Calculations on the fragmentation of gaseous ZrOF⁺ to ZrO⁺ and a neutral F atom with ωB97M-V//ωB97X-D3(BJ) (remark: not checked against measurements) yield an energy change on dissociation at 0 K of 5.85 eV.

With DLPNO-CCSD(T)/CBS//B3LYP-D4 plus ωB97M-V/SMD solvation, we obtain for the aqueous cleavage of the Si-Si bond of SiH2(OH)-SiH2BH3⁻ (a cluster model of boron-doped silicon) by HF2⁻ (1 M etchant, 3 more waters treated explicitly, associative channel) (remark: this method missed its lab check; continuum solvation is poor at so high a charge) an overall free-energy barrier ΔG‡ (25 °C, largest climb from the reactants or any earlier minimum) of 143.0 kJ/mol and a log10 of the per-bond transition state theory rate in s⁻¹ at 25 °C in 1 M etchant of -12.3.

With harmonic transition-state theory on r2SCAN+rVV10//rev-vdW-DF2, we obtain for the formation of cyclo[CH(SiCl2)CHCHCHCH]* and Cl* from cyclo[CH(SiCl3)CHCHCHCH]* on the Si termination of tetragonal MoSi2(112) (remark: the same calculation in rev-vdW-DF2 missed its lab check on barriers; the surface itself rearranges) a common logarithm of the rate constant of the back reaction in s⁻¹ per site, at 300 °C and unit coverages of -10.7.

Calculations on the reaction Si2H6 → SiH2(SiH3)* + H* (opening one of the surface's Si-O bonds) on a-SiO2 in the dried state (surface concentration of free OH: 1.4/nm²) with Si sites that are strained and exposed (surface cell area 1.45 nm², p = 10 Pa) with transition-state theory on ωB97M-V//r2SCAN+rVV10 (remark: r2SCAN+rVV10 missed its lab check on sticking probabilities; a lower, reacted state exists; one patch of a glass that a learned potential made; the product can fall back, so it assumes a further step that takes 1 s; the slab has a lower form) yield a log10(r_net / s⁻¹) per site at 150 °C, competing reactions neglected of -0.1, a log10(r_net / s⁻¹) per site at 250 °C, competing reactions neglected of -0.2, a log10(r_net / s⁻¹) per site at 350 °C, competing reactions neglected of -0.4 and a log10(r_net / s⁻¹) per site at 450 °C, competing reactions neglected of -1.4.

With ωB97M-V//ωB97X-D3(BJ), we obtain for the pre-reaction complex of the gas-phase addition WOCl4 + NH3 → W(NH2)(OH)Cl4 (spin-zero state) (remark: not checked against measurements) a H_rel (298 K, separated reactants as zero) of -69.7 kJ/mol.

With HSE06-D3(BJ)//r2SCAN+rVV10, we obtain for the ligand transfer F* + BCl3 → Cl* + BFCl2, which hands Cl to a top Mg atom (originally bonded to 5 F) on (110) MgF2 surface (lateral cell area of 1.58 nm²) (remark: r2SCAN+rVV10 missed its lab check on barriers; a higher saddle may lie on the way; no saddle was found; the ligand ends on another atom) a highest overall barrier between any state and a later state, with the desorption step counted of 0.56 eV.

Calculations on an antimony-for-silicon substitution in β-Si3N4 [P63/m] (charge 0, spin 1/2, about Cs symmetry, nucleus: N with 2 Si at 1.70 to 1.71 Å and 1 Sb at 1.99 Å, 1.99 Å from the atom with the most spin) with DFT-HSE06 (remark: this charge is never the stable one) yield a ¹⁴N A-tensor eigenvalue of smallest magnitude of 26.0 MHz, a ¹⁴N A-tensor eigenvalue of intermediate magnitude of 26.5 MHz, a principal ¹⁴N hyperfine coupling constant of largest magnitude of 37.6 MHz and a core-polarization correction to the ¹⁴N Fermi-contact hyperfine coupling of -2.98 MHz.

Calculations on the dissociation of Al(N(CH3)2)(Me-amd)* into Al(Me-amd)* and N(CH3)2* on Al/Ir-terminated IrAl(110) (Me-amd: N,N'-dimethylacetamidinate) with harmonic transition-state theory on optB88-vdW//rev-vdW-DF2 (remark: the same calculation in rev-vdW-DF2 missed its lab check on barriers) yield a log10 kf(200 °C) in s⁻¹ of 3.2, a log10 kf(300 °C) in s⁻¹ of 5.0, a log10 kf(400 °C) in s⁻¹ of 6.2 and a common logarithm of the rate constant of the back reaction in s⁻¹ per site, at 300 °C and unit coverages of 8.9.

Calculations on wurtzite GaN in which Be replaces 12.5% of the cations and 4.17% of the N sites are left vacant for charge compensation (stress-free, Ga42Be6N46 SQS supercell, one configuration, monodomain) with DFT-PBEsol (remark: not checked against measurements) yield a 33 component of the piezoelectric stress tensor e of 0.71 C m⁻², a 31 component of the piezoelectric stress tensor e of -0.42 C m⁻², a 15 component of the piezoelectric stress tensor e of -0.27 C m⁻² and an e31,f of -0.59 C m⁻².

With r2SCAN+rVV10, we obtain for MoF6 adsorbed on AlN(0001) with three NH2 and one NH3 per four surface Al atoms (lateral cell area: 1.00 nm²) (remark: not checked against measurements; includes a surface proton's move; the polar slab has an unscreened field) a molecular ΔE_ads (negative for binding) of -1.55 eV.

Calculations on ruthenium impurity atoms dissolved in molybdenum carbide (MoC) [P-6m2] (chemical-potential range limited by precipitation of the pure elements or by vacancies forming spontaneously, without other compounds as competing phases) with PBEsol on r2SCAN geometries (remark: not checked against measurements) yield an equilibrium Ea for interstitial diffusion from the ground-state site, Mo-rich of 9.30 eV and an equilibrium Ea for interstitial diffusion from the ground-state site, C-rich of 9.75 eV.

Calculations on gaseous PF2Cl⁻ (doublet, anion of: chlorodifluorophosphine) with ωB97X-D3(BJ) yield a maximum Hirshfeld Nα − Nβ on one F atom of 0.08 and a Cl Hirshfeld spin population of 0.04.

With ωB97M-V//ωB97X-D3(BJ), we obtain for NHCl2⁺ → Cl⁺ + NHCl in the gas phase (remark: not checked against measurements) an energy change on dissociation at 0 K of 5.54 eV.

With r2SCAN+rVV10, we obtain for SiH2Cl2 adsorbed on bare MgO(100) (coverage 0.71 per nm², intact) (remark: a bond of the surface opens) a q_ads (Bader, net) of -0.10 e and an adsorption-induced vacuum level shift of 0.99 eV.

Calculations on an O atom (in Cl3OW; bonded to W, and to Ir of the surface) of reacted WOCl4 (split into Cl3OW (on Ir) and Cl (on Ir)) on bare Ir(111) surface (at a coverage of 0.98/nm²) with r2SCAN ΔSCF on r2SCAN+rVV10 geometries (remark: its lab check passed, but had no case like this; other products may be lower) yield an O 1s BE (vs. EF, one-point calibration to experiment) of 530.27 eV.

Calculations on the gas-phase dissociation SiI(NMe2)3⁻ → SiI(NMe2)2⁻ + NMe2 with ωB97M-V//ωB97X-D3(BJ) (remark: not checked against measurements; the ion is at best metastable; a dipole-bound anion wouldn't show in this basis) yield an energy change on dissociation at 0 K of 1.75 eV.